Task: estimate the transition-state theory on ωB97M(2)//PBE0-D3(BJ) result for the gas-phase reaction As(OiPr)3 → As(OH)(OiPr)2 + propene (remark: not checked against measurements).
Answer: base-10 logarithm of the high-pressure limiting rate constant (in s⁻¹) at 200 °C -13.4, base-10 logarithm of the high-pressure limiting rate constant (in s⁻¹) at 300 °C -8.6 and base-10 logarithm of the high-pressure limiting rate constant (in s⁻¹) at 400 °C -5.2

Q: What does r²SCAN+rVV10//rev-vdW-DF2 give for Mo(110) with adsorbed B2 (remark: the same calculation in rev-vdW-DF2 missed its lab check)?
A: The formation energy referenced to gas-phase BH₃ and H₂ is -2.36 eV.